DFT results

Task: estimate the r²SCAN+U result for V6In5NiO24 (space group P-1).
Answer: volume 13.1 Å³/atom

Task: estimate the r²SCAN+rVV10 result for Be8BPO6N4 (space group P21).
Answer: volume 7.0 Å³/atom